First-principles data

Ti₅S₈ (C2/m), (001)-plane biaxial strain: +2.4% | TPSS | density of states within about 0.4 eV of the Fermi level 0.608 states/eV per atom
AuLaCaSi₃ (Amm2), (001)-plane biaxial strain: -2.25% | PBE | density of states within about 0.4 eV of the Fermi level 0.427 states/eV per atom